DFT results

crystal, symmetry, system, method, remark, result
vanadium disilicide, "P6222, #180", "randomly placed Si vacancies, c = 5.8/100 per lattice site, or 9% relative to Si sites only, static ions, directional average", PBEsol + Kubo-Greenwood, "not checked against measurements; the host has few or slow carriers, so it may be off severalfold", ρ_res 164 μΩ-cm; ratio of residual resistivity ρ0 to defect content 28 μΩ cm per % of sites
freestanding 2H-phase WS2 monolayer with one S atom replaced by W under 2% in-plane biaxial tension, -, -, HSE06 hybrid DFT, not checked against measurements, "energy of formation of the charge-neutral defect, using elemental bcc W and α-phase S as references 6.88 eV; E_f (q = 0, W-rich) 5.53 eV; E_f (q = 0, S-rich) 9.59 eV"
O vacancy capturing one H in amorphous Ga-Zn-O (Ga:Zn = 1:1), -, -, HSE06 (relaxed in HSE06), "a learned potential made the glass; not checked against measurements; leaves out levels buried in the valence band; some of its traps are shallow in r2SCAN, and may ionise in a larger cell", "std. dev. over sites of the occupied defect KS level, charge -1 0.47 eV"
aqueous oxidation of the Ge-Ge bond of GeH2(GeH3)-GeH3 (a cluster model of germanium) by H2O2 with HCl, -, "extra explicit H2O: 3, etchant: 1 M and preassociated, oxidation: single-step", r2SCAN-D4/SMD//B3LYP-D4, this method missed its lab check; the change with temperature is unreliable; ωB97M-V's barriers for Ge and SiGe are far above those from measured etch rates, log10 of the reaction rate per bond in 1/s from the Eyring equation at 80 °C with the preassociated etchant complex at 1 M -3.7
"slab model of the tetragonal ZrO2 (101) surface (P42/nmc, free-standing, 8 cation layers)", -, "(a, b, c) = (3.6, 3.6, 5.2) Å for indexing, 2:1 F-for-O exchange on both faces, 4 O replaced per face per 45 Å² cell", r2SCAN+rVV10, not checked against measurements; it may have no barrier to the lower form; only metastable, average bond length of 3-fold coordinated O at the surface with the higher vacuum level 2.11 Å; average Bader charge of O bonded to 3 cations at the surface with the higher vacuum level -1.30 e; average bond length of 4-fold coordinated O at the surface with the higher vacuum level 2.21 Å; average Bader charge of O bonded to 4 cations at the surface with the higher vacuum level -1.34 e
CH3C(CH)CH2 adsorbed on the N/Ti termination of TiN(100), -, -, r2SCAN+rVV10//rev-vdW-DF2, the same calculation in rev-vdW-DF2 missed its lab check, ΔE_form (ref. CH4(g) and H2(g)) 4.58 eV
one Ge atom replacing one Si atom 3.1 Å under the Si-terminated (111) face of TiSi2 in the C54 structure, -, a < b < c setting, r2SCAN+rVV10 on rescaled rev-vdW-DF2 geometries, the same calculation in rev-vdW-DF2 missed its lab check on pure metals; the clean surface is partly reconstructed, "E_sub (Ge replacing Si, solid Ge and Si as references) 0.28 eV; energy of segregation from the corresponding site 4.4 Å deep to this site (negative if favorable) 0.00 eV"
GeCl2 on the bare copper (111) surface, -, "undissociated, 1.14 molecules/nm²", r2SCAN+rVV10, "at best metastable, as a reacted form is lower in r2SCAN+rVV10", shortest bond from adsorbate Ge to surface Cu 2.40 Å; shortest bond from adsorbate Cl to surface Cu 2.37 Å; maximum change in Ge–Cl bond length upon adsorption 0.207 Å
SiHCl adsorbed on Mo/Si-terminated tetragonal MoSi2(110), -, -, rev-vdW-DF2, "this method missed its lab check; some starts fell apart, so it may be short-lived", "formation energy E_f with respect to gaseous SiH4, HCl and H2 -1.87 eV"
scandium trialuminide, "Pm-3m, #221", "free-standing 1.89 nm thick (111) film, slab of 8 atomic layers, ordered F adlayer (3.5 atoms/nm²) on the top surface, 300 K, transport along [1-21]", r2SCAN meta-GGA, not checked against measurements, ballistic conductance normalised to width 7.72 G₀/nm; Sharvin conductance per unit area 0.317 ×10¹⁵ S/m²; specific ballistic conductance (G/A) divided by its bulk value 0.564; (σ/τ)/(σ/τ)_bulk at equal constant τ 0.299; ballistic conductance ratio G/G_clean (same crystallographic direction) 0.838
Ru(0001) (clean surface), -, "reaction AlMe3 → AlMe2* + Me* (AlMe3 = trimethylaluminium) at a full inhibitor layer of butanethiol (bound by BuSH → C4H9S* + ½ H2; 5.7 per nm²), less one molecule per cell,, in-plane cell area 1.57 nm²", optB88-vdW//r2SCAN+rVV10, not checked against measurements; the top may be a constrained point on the way into the layer, transition-state energy relative to the separated reactants -0.49 eV
"hydroxylated monoclinic HfO2(-111), with 2.3 terminal OH and 2.3 bridging OH per nm²", -, "Si atom (in C3H9Si; bonded to 3 C, and to O of the surface) of the adsorbed product of the step O-H* + SiMe3(NMe2) → O-SiMe3* + HNMe2, coverage 0.76 per nm²", PBEsol ΔSCF on r2SCAN+rVV10 geometries, "its lab check passed, but had no case like this; the product may have lower forms", Si 2p3/2 XPS binding energy referred to the vacuum level of the surface before adsorption and calibrated to a single measured peak 105.88 eV
CH3C(CH3)NH adsorbed on the nitrogen-terminated (10-11) face of epsilon-phase TaN, -, -, RPBE//rev-vdW-DF2, the same calculation in rev-vdW-DF2 missed its lab check, "adsorption energy ΔE_ads (exothermic negative) -1.56 eV; formation energy E_f with respect to gaseous CH4, NH3 and H2 1.92 eV"
gaseous [La(iBu)3]2, -, -, PBE0-D3(BJ), -, "shortest La–C bond distance between the central atom and a ligand 2.525 Å; longest La-C bond length, centre to ligand 2.739 Å; partial charge on the central La from IAO population analysis 1.01 e; Bader partial charge on the La centre 1.82 e; interatomic distance between the two central atoms 2.847 Å"
diamond (carbon), -, "Cl_C, charge +1, defect conc. 1E20 cm-3, w/o free-carrier scattering", r2SCAN + T-matrix and Boltzmann transport, this method missed its lab check on dopants that give free carriers, lattice thermal conductivity κL at 300 K for a boundary mean free path of 20 nm 56.1 W m⁻¹ K⁻¹; lattice thermal conductivity κL at 300 K for a boundary mean free path of 100 nm 129 W m⁻¹ K⁻¹; lattice thermal conductivity κL at 300 K for a boundary mean free path of 1000 nm 228 W m⁻¹ K⁻¹
amorphous Si3N4 with 4.3 NH2 and 4.3 NH per nm², -, "full inhibitor layer of butanoic acid (bound by nPrCOOH + NH2* → C4H7O2* + NH3), 1.16 nm² cell, 4.3 molecules per nm²", rev-vdW-DF2//r2SCAN+rVV10, r2SCAN+rVV10 missed its lab check on layers' densities and losses; one patch of a glass that a learned potential made; the slab has a lower form, mean reaction energy per molecule -0.60 eV; reaction energy for returning the most weakly bound molecule to the layer -0.49 eV